DFT results

Q: What does DFT (r2SCAN) give for P substituting for Se (next to 3 Cu and 1 Ge) in orthorhombic Cu2GeSe3 (Imm2) (1 in 15)?
A: The N(E) within ~0.4 eV of EF is 0.226 states/eV per atom.

Q: What does r2SCAN+SOC give for the (11-20) surface plane of hexagonal SnInTi4C2 (P-6m2) (6.2 Å film)?
A: The N(E) within ~0.2 eV of EF is 0.748 states/eV per atom.

Task: estimate the DFT (r2SCAN) result for orthorhombic AlGa2Hf2 (Fdd2).
Answer: N(E) within ~0.2 eV of EF 0.470 states/eV per atom

Q: What does PET-OMat-S (machine-learned potential) give for Fe3PtB4 (Imm2)?
A: The volume per atom is 8.8 Å³ per atom.

Task: estimate the DFT (r2SCAN) result for triclinic Sc4BBr3Cl2 (P-1).
Answer: N(E) within ~0.4 eV of EF 0.377 states/eV per atom

Task: estimate the hybrid DFT (HSE06) result for AgInSTe (Cc).
Answer: calculated minimum direct band gap 1.164 eV

Task: estimate the DFT (r2SCAN) result for trigonal Ga3Rh2Ru (P-3m1).
Answer: unit-cell edge length a 4.237 Å, unit-cell parameter c 10.39 Å, D_calc 10.61 g/cm3, average nearest-neighbor distance ⟨dNN⟩ 2.576 Å and shortest interatomic distance d_min 2.559 Å

Q: What does revPBE0 give for Si substituting for Ge in GeSb4Se4 (P-3m1) (1 in 4)?
A: The calculated largest energy gap near the Fermi level is 0.256 eV and the calculated energy of the lowest unoccupied state relative to the highest occupied state is 0.256 eV.

Task: estimate the DFT (LDA) result for a neutral copper-on-phosphorus antisite in orthorhombic CuMgPI (Pmm2) (32-atom cell, from the pure elements) (remark: doubtful: it includes the strain energy of another functional's geometry).
Answer: defect formation energy 1.27 eV

Task: estimate the HSE12s result for the (010) surface of SrAuP (Cmc21) (11.5 Å film).
Answer: calculated band-gap energy 0.48 eV

Task: estimate the DFT-PBEsol result for monoclinic Ga2Ca8Si (C2/m).
Answer: N(E) within ~0.4 eV of EF 0.602 states/eV per atom

Task: estimate the SOGGA result for the (110) surface plane of tetragonal InAuHf (I4/mmm) (7.2 Å film) (remark: doubtful: it includes the strain energy of another functional's geometry).
Answer: surface energy γ 1.35 J/m2

Q: What does DFT (r2SCAN) give for monoclinic Mo3Hf2Si4 (P2_1/c)?
A: The N(E) within ~0.4 eV of EF is 0.520 states/eV per atom.

Q: What does vdW-DF-C09 give for a neutral zinc-site vacancy (12-fold site) in triclinic Zn9Cu3Mg (P-1) (26-atom cell)?
A: The N(E) within ~0.4 eV of EF is 0.231 states/eV per atom.

Task: estimate the DFT (r2SCAN) result for a neutral Li interstitial in TiSiC2 (P-4m2) (32-atom cell, from the pure elements).
Answer: defect formation energy 0.49 eV

Task: estimate the MACE-MPA-0+D3(BJ) (machine-learned potential) result for the (100) surface plane of monoclinic Ga5P2As2Sb (C2) (17.9 Å film).
Answer: surface energy γ 1.10 J/m2